N(ads) on Ru(0001) precovered with acac (C5H7O2) at 2.5 ligands/nm², 1.59 nm² cell, acac: acetylacetonate | rev-vdW-DF2 | minimum adsorbate–surface N–Ru distance: 1.88 Å